Simulation summary

LuNiAl2 (Cmcm), (001) surface, 16.9 Å film
functional: HSE06 hybrid DFT
remark: doubtful: the k-mesh, or the interpolation on it, may be too coarse
work function: 3.98 eV

In2SnGeTe4 (P2/m, #10), neutral germanium-site vacancy, 32-atom cell, chemical potentials of the pure elements
functional: r2SCAN meta-GGA
defect formation energy: -0.32 eV

Mn6Co5Pt (Immm, #71), (001) facet, film 18.2 angstroms in thickness
functional: DFT (PBEsol)
net spin moment: 2.08 μ_B/atom

Zr2RuZn3 (R-3m, #166), neutral zirconium antisite on the zinc site, 24-atom simulation cell
functional: HSE06 hybrid DFT
electronic density of states near the Fermi level (within about 0.4 eV): 0.634 states/eV per atom

SrCaAg2As2 (P-3m1, #164), (11-20) facet, film 4.5 angstroms in thickness
functional: HSE06 hybrid DFT
ionization potential (IP): 3.82 eV

Zr2Ta3Si4 (P21/c), (010) surface, 3.4 Å film
functional: DFT (PBEsol)
electronic density of states near the Fermi level (within about 0.2 eV): 0.784 states/eV per atom

Lu6TeO12 (R-3)
functional: r²SCAN+D3(BJ)
directionally averaged hole effective mass (harmonic mean): 2.155 m0

NiTi (Pnma), Mo substituting for Ti, 1 in 16
functional: r²SCAN+SOC
remark: doubtful: it includes the strain energy of another functional's geometry
energy of substitution: 1.20 eV

A15 Nb3Ge, platinum replacing germanium, on 1 of 8 sublattice sites
functional: PET-OMAD-S (machine-learned potential)
energy of substitution: -0.26 eV

Mn3Si (Pmmn, #59), (100) facet, film 6.1 angstroms in thickness
functional: DFT (PBEsol)
remark: doubtful
electronic density of states near the Fermi level (within about 0.2 eV): 1.004 states/eV per atom
spin polarisation of the electronic states near the Fermi level: -19.72 %
largest atomic spin magnetic moment: 2.398 Bohr magnetons

Hf2ZrNi (P4/mmm, #123), (110) facet, film 8.9 angstroms in thickness
functional: DFT (PBEsol)
electronic density of states near the Fermi level (within about 0.2 eV): 1.030 states/eV per atom

RhPd4 (R-3m, #166), neutral palladium-site vacancy (next to 9 Pd and 3 Rh), supercell size: 35 atoms, chemical potential limit: Pd-rich
functional: r²SCAN+SOC
remark: doubtful: it includes the strain energy of another functional's geometry
defect formation energy: 1.23 eV

SrAuAs (P-6m2, #187), zinc replacing gold (site 2 of 2), on 1 of 12 sublattice sites
functional: r²SCAN+SOC
electronic density of states near the Fermi level (within about 0.4 eV): 0.189 states/eV per atom

L12 PtNi3 (Pm-3m, #221), bismuth replacing platinum, on 1 of 8 sublattice sites
functional: mBEEF
electronic density of states near the Fermi level (within about 0.4 eV): 0.741 states/eV per atom
spin polarisation of the electronic states near the Fermi level: -60.46 %
largest atomic spin magnetic moment: 0.945 Bohr magnetons

Ti2Ir13Rh (Cm, #8), near configuration
functional: optB88-vdW
remark: doubtful: it includes the strain energy of another functional's geometry
defect pairing energy (negative when pairing is favourable): 0.011 eV

Y4Al4O11 (Pm, #6), neutral native aluminum interstitial, 38-atom cell, chemical potentials of the pure elements
functional: DFT (PBEsol)
defect formation energy: 7.34 eV

BaFeCoP2 (I-4m2, #119)
functional: vdW-DF2
electronic density of states near the Fermi level (within about 0.4 eV): 0.686 states/eV per atom

Cd3Zn3STe5 (P1, #1)
functional: HSE06 hybrid DFT
calculated max. energy gap near E_F: 1.521 eV
calculated energy separation between the highest filled and lowest empty states: 1.521 eV

InAl5N4P2 (Cm, #8), neutral aluminum-site vacancy (site 5 of 5), 36-atom simulation cell
functional: optB88-vdW
electronic density of states near the Fermi level (within about 0.4 eV): 0.119 states/eV per atom

Lu6In2S7O5 (P1, #1)
functional: DFT (PBEsol)
remark: doubtful
directionally averaged hole effective mass (harmonic mean): 1.091 m0

Hf5ScMn2Ru4 (I4/mmm, #139)
functional: MACE-MPA-0 (machine-learned potential)
E_form: -0.60 eV atom⁻¹

Rb2MgCdF6 (Fm-3m), (110) surface, 9.0 Å film
functional: r2SCAN meta-GGA
ionization potential (IP): 7.28 eV

RhPt2Bi4 (C2/m, #12), (001) facet, film 18.2 angstroms in thickness
functional: DFT (PBEsol)
electronic density of states near the Fermi level (within about 0.2 eV): 0.536 states/eV per atom

Pb6S5Se (Pmmm, #47), arsenic replacing sulfur (site 3 of 3), on 1 of 10 sublattice sites
functional: DFT-LDA
remark: doubtful: it includes the strain energy of another functional's geometry
energy of substitution: 1.59 eV